GdF3 (gadolinium fluoride) (P63/m), temperature: 1200
functional: PET-OMat
CTE anisotropy Δα (max − min over a, b and c) between 300 K and 1200 K, from MD using a universal MLIP: 11.2 ppm/°C